Computed values

Q: What does DFT-HSE06 give for Rh2InP (Pmmn)?
A: The electronic density of states near the Fermi level (within about 0.2 eV) is 0.234 states/eV per atom.

Q: What does BEEF-vdW give for La$_{3}$PAs$_{2}$(001) surface (Immm) (12.9 Å thick film)?
A: The electronic density of states near the Fermi level (within about 0.2 eV) is 0.211 states/eV per atom.

Task: estimate the DFT-PBEsol result for the (11-20) surface of IrAg2CuAl4 (P3m1) (8.4 Å film) (remark: doubtful: the cells may differ in a second way, such as a distortion that only some of them made, so their differences needn't come from the stated change).
Answer: electronic density of states near the Fermi level (within about 0.2 eV) 0.337 states/eV per atom

Task: estimate the DFT-r2SCAN result for Sc$_{3}$As$_{2}$(010) surface (Pnma) (5.8 Å thick film).
Answer: electronic density of states near the Fermi level (within about 0.2 eV) 1.062 states/eV per atom

Q: What does DFT-HSE06 give for a thin (10-10)-oriented layer of Sc$_{3}$Ga (thickness ≈ 11 Å, Fe substituted for the outermost Sc)?
A: The electronic density of states near the Fermi level (within about 0.2 eV) is 0.452 states/eV per atom, the spin polarization around the Fermi energy is 6.57 % and the largest on-site spin moment is 3.162 μ_B.

Task: estimate the DFT-r2SCAN result for the (001) surface of Sr5Zn2 (C2/c) (8.1 Å film).
Answer: electronic density of states near the Fermi level (within about 0.2 eV) 1.032 states/eV per atom

Q: What does HSEsol give for Au$_{2}$Ag$_{3}$(100) surface (Fdd2) (9.7 Å thick film) (remark: doubtful)?
A: The electronic density of states near the Fermi level (within about 0.2 eV) is 0.220 states/eV per atom.

Q: What does DFT-r2SCAN give for Zr$_{3}$Nb$_{2}$N$_{5}$(100) surface (C2/m) (13.8 Å thick film)?
A: The electronic density of states near the Fermi level (within about 0.2 eV) is 0.401 states/eV per atom.